Task: estimate the LDA result for Mo2S3Te [P2/m].
Answer: theoretical lowest direct bandgap 1.192 eV

Q: What does HSE12s give for a (112̄0)-oriented film of KNaGe₂As₂ (thickness: approx. 8 Å)?
A: The theoretical lowest direct bandgap is 1.101 eV.